crystal	space group	method	interband ε2 (3 eV)	interband ε2 (5 eV)
Mg8PtAu2	C2/m	r²SCAN	6.1	2.6